Simulation summary

Q: What does PBE+D3(BJ) give for ordered PtSe0.25S1.75 [P3m1] (remark: doubtful: it relaxed to a cell whose proportions differ from the given one's by over 8%)?
A: The elastic constant C44 is 46.85 GPa and the Poisson's ratio (Hill average) is 0.196.